Relaxed structures from a DFT study of Co substituting for Rh at the Σ3 (112)[1-10] symmetric tilt grain boundary in CsCl-type RhAl

They can include metastable forms and reference structures, such as a clean host or a free molecule. Learned potentials proposed many of the starting structures, and made any amorphous part.

A slab (Al96CoRh95, net moment 1.3 μB), relaxed in r2SCAN with the first 24 atoms held:
192
Lattice="8.4246 5.159 0 -8.4246 5.159 0 0 0 41.01" pbc="T T F"
Rh -4.213 4.344 18.525
Rh 0 4.344 18.525
Rh 4.213 4.344 18.525
Rh 0 9.503 18.525
Al 0 1.785 18.557
Al -4.212 6.944 18.557
Al 0 6.944 18.557
Al 4.212 6.944 18.557
Rh -2.107 2.648 19.896
Rh 2.106 2.648 19.896
Al -6.319 5.22 19.896
Al -2.106 5.22 19.896
Al 2.106 5.22 19.896
Al 6.318 5.22 19.896
Rh -2.106 7.807 19.896
Rh 2.106 7.807 19.896
Al 0 1.784 21.236
Al -4.212 6.943 21.236
Al 0 6.943 21.236
Al 4.212 6.943 21.236
Rh -4.213 4.344 21.27
Rh 0 4.344 21.27
Rh 4.213 4.344 21.27
Rh 0 9.503 21.27
Al -4.217 3.421 6.513
Al -0.005 3.421 6.513
Al 4.207 3.421 6.513
Al -0.005 8.58 6.513
Rh -0.005 0.831 6.587
Rh -4.217 5.99 6.587
Rh -0.005 5.99 6.587
Rh 4.207 5.99 6.587
Al -2.112 1.673 7.526
Al 2.1 1.673 7.526
Al -2.112 6.832 7.526
Al 2.1 6.832 7.526
Rh -6.323 4.229 7.651
Rh -2.111 4.229 7.651
Rh 2.101 4.229 7.651
Rh 6.313 4.229 7.651
Rh -0.007 2.567 8.915
Al -4.219 5.152 8.858
Al -0.007 5.152 8.858
Al 4.206 5.152 8.858
Rh -4.219 7.726 8.915
Rh -0.007 7.726 8.915
Rh 4.206 7.726 8.915
Al -0.006 10.311 8.858
Al -2.113 3.439 10.038
Al 2.1 3.438 10.038
Al -2.113 8.598 10.038
Al 2.1 8.598 10.038
Rh -6.325 6.021 10.101
Rh -2.113 6.021 10.101
Rh 2.1 6.021 10.101
Rh 6.312 6.021 10.101
Al -0.006 1.72 11.295
Rh -4.218 4.3 11.304
Rh -0.006 4.3 11.304
Rh 4.206 4.3 11.304
Al -4.218 6.88 11.295
Al -0.006 6.88 11.295
Al 4.207 6.88 11.295
Rh -0.006 9.459 11.304
Rh -2.112 2.599 12.522
Rh 2.101 2.599 12.522
Al -6.323 5.17 12.501
Al -2.111 5.17 12.501
Al 2.101 5.17 12.501
Al 6.313 5.171 12.501
Rh -2.112 7.758 12.522
Rh 2.101 7.758 12.522
Rh -0.004 0.873 13.721
Al -4.216 3.46 13.721
Al -0.004 3.46 13.721
Al 4.208 3.46 13.721
Rh -4.216 6.032 13.721
Rh -0.004 6.032 13.721
Rh 4.208 6.032 13.721
Al -0.004 8.619 13.721
Al -2.109 1.742 14.948
Al 2.103 1.742 14.948
Rh -6.322 4.328 14.945
Rh -2.109 4.328 14.945
Rh 2.103 4.328 14.945
Rh 6.315 4.328 14.945
Al -2.109 6.901 14.948
Al 2.103 6.901 14.948
Rh -4.214 2.606 16.123
Rh -0.002 2.606 16.123
Rh 4.21 2.606 16.123
Rh -0.002 7.765 16.123
Al -0.002 0.032 16.169
Al -4.215 5.191 16.169
Al -0.002 5.191 16.169
Al 4.21 5.191 16.169
Al -2.107 3.476 17.413
Al 2.105 3.475 17.413
Rh -6.32 6.068 17.387
Rh -2.107 6.068 17.387
Rh 2.105 6.069 17.387
Rh 6.317 6.069 17.387
Al -2.107 8.634 17.413
Al 2.105 8.634 17.413
Al -2.107 3.475 22.377
Al 2.105 3.475 22.377
Rh -6.32 6.068 22.406
Rh -2.107 6.068 22.406
Rh 2.105 6.068 22.407
Rh 6.317 6.068 22.407
Al -2.107 8.634 22.377
Al 2.105 8.634 22.377
Al -0.002 0.032 23.625
Al -4.215 5.191 23.624
Al -0.003 5.191 23.625
Al 4.21 5.191 23.625
Rh -4.214 2.606 23.672
Rh -0.002 2.606 23.672
Rh 4.21 2.607 23.671
Rh -0.002 7.765 23.671
Al -2.109 1.74 24.841
Al 2.103 1.74 24.841
Al -2.109 6.899 24.841
Al 2.103 6.899 24.841
Rh -6.322 4.324 24.851
Rh -2.109 4.324 24.851
Rh 2.103 4.324 24.851
Rh 6.315 4.324 24.852
Rh -0.005 0.876 26.072
Al -4.216 3.462 26.075
Al -0.004 3.461 26.075
Al 4.208 3.462 26.074
Rh -4.216 6.036 26.07
Rh -0.004 6.035 26.072
Rh 4.208 6.036 26.072
Al -0.004 8.62 26.075
Rh -2.111 2.592 27.282
Rh 2.1 2.592 27.28
Al -6.323 5.171 27.281
Al -2.112 5.171 27.281
Al 2.101 5.172 27.282
Al 6.313 5.172 27.282
Rh -2.111 7.751 27.28
Rh 2.1 7.751 27.281
Al -0.005 1.726 28.511
Rh -4.219 4.314 28.489
Rh -0.006 4.313 28.492
Rh 4.206 4.315 28.491
Al -4.219 6.886 28.506
Al -0.007 6.885 28.511
Al 4.206 6.887 28.51
Rh -0.007 9.472 28.492
Al -2.112 3.435 29.716
Al 2.1 3.436 29.713
Rh -6.324 6.014 29.7
Rh -2.115 6.014 29.7
Rh 2.097 6.016 29.704
Rh 6.313 6.016 29.705
Al -2.115 8.595 29.713
Al 2.098 8.594 29.716
Rh -0.003 2.575 30.911
Rh -4.221 7.729 30.907
Rh -0.013 7.734 30.91
Rh 4.204 7.74 30.908
Al -4.22 5.161 30.984
Al -0.012 5.153 30.974
Al 4.204 5.156 30.969
Al -0.004 10.312 30.974
Al -2.107 1.71 32.15
Al 2.114 1.699 32.148
Rh -6.315 4.29 32.096
Rh -2.126 4.289 32.097
Rh 2.093 4.28 32.097
Rh 6.314 4.28 32.097
Al -2.131 6.858 32.148
Al 2.091 6.87 32.15
Co -4.22 6.002 33.329
Rh 4.204 5.951 33.35
Rh -0.001 0.772 33.363
Al 4.204 3.398 33.435
Rh -0.014 5.932 33.363
Al -4.22 3.417 33.469
Al 0.008 3.366 33.489
Al -0.024 8.525 33.489
Rh 2.149 2.503 34.421
Rh -2.12 2.554 34.416
Rh -2.164 7.662 34.421
Rh 2.104 7.714 34.416
Al -6.312 5.127 34.488
Al -2.128 5.127 34.488
Al 2.108 5.144 34.486
Al 6.3 5.144 34.486

A slab (Al96CoRh95, net moment 1.3 μB), relaxed in r2SCAN with the first 24 atoms held:
192
Lattice="8.4246 5.159 0 -8.4246 5.159 0 0 0 41.01" pbc="T T F"
Rh -4.213 4.344 18.525
Rh 0 4.344 18.525
Rh 4.213 4.344 18.525
Rh 0 9.503 18.525
Al 0 1.785 18.557
Al -4.212 6.944 18.557
Al 0 6.944 18.557
Al 4.212 6.944 18.557
Rh -2.107 2.648 19.896
Rh 2.106 2.648 19.896
Al -6.319 5.22 19.896
Al -2.106 5.22 19.896
Al 2.106 5.22 19.896
Al 6.318 5.22 19.896
Rh -2.106 7.807 19.896
Rh 2.106 7.807 19.896
Al 0 1.784 21.236
Al -4.212 6.943 21.236
Al 0 6.943 21.236
Al 4.212 6.943 21.236
Rh -4.213 4.344 21.27
Rh 0 4.344 21.27
Rh 4.213 4.344 21.27
Rh 0 9.503 21.27
Al -4.217 3.393 6.506
Al 0.005 3.439 6.515
Al 4.206 3.386 6.518
Al -0.017 8.598 6.516
Rh 0.004 0.842 6.585
Co 4.21 5.886 6.646
Rh -4.218 5.98 6.59
Rh -0.013 6.001 6.586
Al -2.101 1.691 7.513
Al 2.105 1.684 7.516
Al -2.116 6.844 7.516
Al 2.087 6.849 7.521
Rh -6.319 4.223 7.65
Rh 2.138 4.275 7.647
Rh 6.275 4.277 7.648
Rh -2.117 4.224 7.651
Rh 0.003 2.576 8.909
Al -4.219 5.143 8.856
Al 4.206 5.128 8.91
Al -0.007 5.157 8.854
Al 8.419 5.157 8.853
Rh -4.219 7.724 8.918
Rh -0.017 7.735 8.91
Rh 4.204 7.686 8.893
Al -2.115 3.439 10.032
Al 2.098 3.441 10.037
Al -2.111 8.6 10.038
Al 2.102 8.599 10.032
Rh -6.324 6.024 10.098
Rh -2.114 6.024 10.097
Rh 2.097 6.025 10.103
Rh 6.314 6.025 10.102
Al -0.004 1.724 11.293
Rh -4.218 4.299 11.299
Rh -0.006 4.302 11.301
Rh 4.206 4.296 11.318
Al -4.218 6.877 11.296
Al -0.008 6.883 11.293
Al 4.207 6.882 11.296
Rh -0.006 9.462 11.301
Rh -2.112 2.6 12.518
Rh 2.101 2.599 12.522
Al -6.323 5.172 12.499
Al -2.111 5.173 12.499
Al 2.098 5.173 12.503
Al 6.316 5.173 12.502
Rh -2.111 7.758 12.523
Rh 2.101 7.76 12.518
Rh -0.004 0.875 13.72
Al -4.216 3.46 13.72
Al -0.004 3.462 13.72
Al 4.208 3.459 13.729
Rh -4.216 6.032 13.722
Rh -0.005 6.034 13.721
Rh 4.208 6.033 13.722
Al -0.004 8.621 13.72
Al -2.109 1.743 14.947
Al 2.103 1.742 14.948
Rh -6.321 4.329 14.943
Rh -2.11 4.328 14.943
Rh 2.103 4.329 14.945
Rh 6.316 4.33 14.946
Al -2.109 6.901 14.948
Al 2.103 6.902 14.947
Rh -4.215 2.606 16.123
Rh -0.002 2.607 16.123
Rh 4.21 2.606 16.125
Rh -0.002 7.766 16.123
Al -0.002 0.033 16.169
Al -4.215 5.191 16.169
Al -0.003 5.192 16.169
Al 4.21 5.192 16.169
Al -2.107 3.476 17.413
Al 2.105 3.476 17.414
Rh -6.32 6.069 17.387
Rh -2.107 6.069 17.387
Rh 2.105 6.069 17.387
Rh 6.318 6.069 17.387
Al -2.107 8.635 17.413
Al 2.105 8.635 17.413
Al -2.107 3.475 22.377
Al 2.105 3.475 22.377
Rh -6.32 6.068 22.407
Rh -2.107 6.068 22.407
Rh 2.105 6.068 22.407
Rh 6.317 6.068 22.407
Al -2.107 8.634 22.377
Al 2.105 8.634 22.377
Al -0.002 0.032 23.625
Al -4.215 5.191 23.625
Al -0.002 5.191 23.625
Al 4.21 5.191 23.625
Rh -4.214 2.606 23.671
Rh -0.002 2.606 23.671
Rh 4.21 2.606 23.671
Rh -0.002 7.765 23.671
Al -2.109 1.74 24.841
Al 2.103 1.74 24.841
Al -2.109 6.899 24.841
Al 2.103 6.899 24.841
Rh -6.322 4.324 24.851
Rh -2.109 4.324 24.851
Rh 2.103 4.324 24.851
Rh 6.315 4.324 24.851
Rh -0.004 0.876 26.071
Al -4.216 3.461 26.075
Al -0.004 3.461 26.075
Al 4.208 3.461 26.075
Rh -4.217 6.035 26.071
Rh -0.004 6.035 26.071
Rh 4.208 6.035 26.071
Al -0.004 8.62 26.075
Rh -2.111 2.591 27.281
Rh 2.101 2.591 27.281
Al -6.324 5.171 27.282
Al -2.111 5.171 27.282
Al 2.101 5.171 27.282
Al 6.313 5.171 27.282
Rh -2.111 7.75 27.281
Rh 2.101 7.75 27.281
Al -0.006 1.726 28.51
Rh -4.219 4.314 28.489
Rh -0.006 4.314 28.489
Rh 4.206 4.314 28.489
Al -4.218 6.885 28.51
Al -0.006 6.885 28.51
Al 4.206 6.885 28.51
Rh -0.006 9.472 28.489
Al -2.113 3.435 29.714
Al 2.099 3.435 29.714
Rh -6.325 6.015 29.702
Rh -2.113 6.015 29.702
Rh 2.099 6.015 29.702
Rh 6.311 6.015 29.702
Al -2.113 8.594 29.714
Al 2.099 8.594 29.714
Rh -0.008 2.578 30.906
Rh 4.205 2.578 30.906
Rh -0.008 7.737 30.906
Rh 4.205 7.737 30.906
Al -4.22 5.154 30.972
Al -0.007 5.154 30.972
Al 4.205 5.154 30.972
Al 8.417 5.154 30.972
Rh -6.326 4.282 32.092
Rh -2.114 4.282 32.092
Rh 2.098 4.282 32.092
Rh 6.311 4.282 32.092
Al -2.114 1.708 32.151
Al 2.099 1.708 32.151
Al -2.114 6.867 32.151
Al 2.099 6.867 32.151
Rh -0.006 0.786 33.357
Rh -4.218 5.944 33.357
Rh -0.006 5.944 33.357
Rh 4.207 5.944 33.357
Al -4.219 3.389 33.482
Al -0.007 3.389 33.482
Al 4.206 3.389 33.482
Al -0.007 8.548 33.482
Rh -2.112 2.548 34.42
Rh 2.1 2.548 34.42
Rh -2.112 7.707 34.42
Rh 2.1 7.707 34.42
Al -6.324 5.137 34.495
Al -2.112 5.137 34.495
Al 2.1 5.137 34.495
Al 6.313 5.137 34.495
